Within HSEsol, AuAsO4 (I-4) is found to have a calculated lowest direct bandgap of 4.008 eV and an orientationally averaged effective hole mass (harmonic average) of 3.147 m₀.
B2PSb (R3m, #160) was studied in CAM-B3LYP, where its calculated lowest direct bandgap equals 4.964 eV.
ordered In0.25Ga0.75P0.5Sb0.5 (P-4m2, #115) (-3% (001) biaxial strain, out-of-plane dimension fixed) was studied in HSE06, where its calculated lowest direct bandgap equals 0.953 eV, its E_strain equals 22.75 meV/atom and its mean in-plane stress σ∥ (positive = tensile) equals -5.029 GPa.
Within HISS, Na2NiO4Zn (P2/m, #10) (under uniaxial strain of +1.2% in the [100] direction) (remark: doubtful) is found to have a calculated lowest direct bandgap of 1.990 eV.
S2TlY (R3m, #160) was studied in HSE06, where its calculated lowest direct bandgap equals 3.321 eV.
Within optB88-vdW, CuH2K (C2/m, #12) (under uniaxial strain of +2% in the [001] direction) is found to have a calculated lowest direct bandgap of 1.600 eV.
As5Ga6InSb2 (Imm2, #44) was studied in HSE06, where its calculated lowest direct bandgap equals 0.530 eV.
ordered In0.5Ga0.5YN2 (R3m, #160) (under uniaxial strain of +3.6% in the [11-20] direction) was studied in DD-r²SCANH, where its calculated lowest direct bandgap equals 1.818 eV.
AgAl2NaS4 (I-4, #82) (-2% (001) biaxial strain) was studied in HSE06, where its calculated lowest direct bandgap equals 3.892 eV, its E_strain equals 2.729 meV/atom and its mean in-plane stress σ∥ (positive = tensile) equals -1.002 GPa.
Sn3S2Se4 (P-3m1) (+3% biaxial strain in the (0001) plane) was studied in HSE12s, where its calculated lowest direct bandgap equals 1.631 eV.
ScGaN2 (Pmn21) was studied in HSEsol, where its calculated lowest direct bandgap equals 3.720 eV.
zinc-blende CdSe (under uniaxial strain of -1.5% in the [110] direction) was studied in WC+SOC, where its calculated lowest direct bandgap equals 0.240 eV. Experimentally, unstrained CdSe (sphalerite, F-43m) has a band gap of 1.7 eV (300 K, direct).
Bi2O7Si2 (C2/m, #12) (under 12 GPa) was studied in PBEsol+D3(BJ), where its calculated lowest direct bandgap equals 2.925 eV.
InO3Sb (R3m, #160) (under 3 GPa) was studied in DD-PBE0, where its calculated lowest direct bandgap equals 5.598 eV.
CsHO (Cmc21, #36) (in the unit cell of RbHO) was studied in GW (G0W0@HSE06), where its calculated lowest direct bandgap equals 6.359 eV.
SeSn (P3m1, #156) was studied in HSE06 (remark: doubtful), where its calculated lowest direct bandgap equals 1.646 eV. In the lab, SeSn (orthorhombic, Pnma) shows a smallest direct gap of 1.2 eV (300 K).
Within HSE06, Ba2BrInO3 (P4/nmm, #129) (+2% (001) biaxial strain) is found to have a calculated lowest direct bandgap of 3.622 eV.
Within HSE06, Lu2O2Te (P-3m1, #164) (+1% (10-10) biaxial strain) is found to have a calculated lowest direct bandgap of 0.987 eV, an E_strain of 2.368 meV/atom and a mean in-plane stress σ∥ (positive = tensile) of 2.085 GPa.
AgLaOS (Cmme, #67) was studied in PBEsol, where its calculated lowest direct bandgap equals 1.718 eV.
Within HISS, CaGeO3 perovskite (Pnma) (-0.5% uniaxial strain along [001]) is found to have a calculated lowest direct bandgap of 4.968 eV.
Within r²SCANh, ordered In0.2Al0.8Sb (Imm2, #44) (-1.5% (001) biaxial strain) is found to have a calculated lowest direct bandgap of 1.886 eV.
CdO4PbZn (Imma, #74) was studied in revM11, where its calculated lowest direct bandgap equals 6.461 eV.
Within HSE06+D3(BJ), α-Bi2SeO5 (Aem2) (-0.8% uniaxial strain along [001]) is found to have a calculated lowest direct bandgap of 4.104 eV.
BGaP2 (R3m, #160) (+3% (0001) biaxial strain, out-of-plane dimension fixed) was studied in GW (G0W0@r²SCAN), where its calculated lowest direct bandgap equals 1.843 eV.